Computed values

Ti6Al2C [Fm-3m]
functional: PBEsol
magnetization M: 0.21 μB/atom

BaNiSn3 [I4mm, No. 107], (001) in-plane biaxial strain of +2%
functional: r2SCAN+SOC
volume: 26.2 Å^3/atom

Al2Ga3N4P [Imm2, No. 44]
functional: r2SCAN+SOC
remark: doubtful
harmonic average of the effective mass of holes over crystal directions: 0.378 m_0

In3O2 [R-3m, No. 166]
functional: WC
density of states within about 0.2 eV of the Fermi energy: 0.371 states/eV per atom

Ru3Zn [P4/mmm, No. 123]
functional: SCAN
remark: doubtful: it includes the strain energy of another functional's geometry
formation energy: 0.13 eV per atom

Hf2Ta3VC6 [P-3m1, No. 164]
functional: LDA
density of states within about 0.4 eV of the Fermi energy: 0.329 states/eV per atom

TaNb2W3 [P2/m, No. 10]
functional: r2SCAN+SOC
density of states within about 0.4 eV of the Fermi energy: 0.750 states/eV per atom

dinickel germanide (Ni2Ge) [P63/mmc, No. 194]
functional: LDA
lowest zone-center optical phonon frequency (negative if imaginary): 99.20 cm-1

Y6Ru4AgAu [I4/mmm]
functional: r2SCAN+SOC
formation energy: -0.49 eV per atom

TaWNi [Ima2]
functional: HSE06
computed Eg: 0.00 eV

infinite-layer CaCuO2, (110) in-plane biaxial strain of +1.6%
functional: PBEsol
density of states within about 0.2 eV of the Fermi energy: 0.176 states/eV per atom
average Fermi velocity: 6.699 10⁵ m/s
isotropically averaged Drude plasma energy: 4.301 eV
orientation-averaged ρλ product: 18.63 10⁻¹⁶ Ω m²
strain-induced change in total energy: 4.861 meV/atom
average in-plane normal stress (+ tensile, − compressive): 4.154 GPa

ordered Sc0.5Al0.5N [I41/amd, No. 141], (110) in-plane biaxial strain of -4.5%
functional: PBEsol
volume: 9.3 Å^3/atom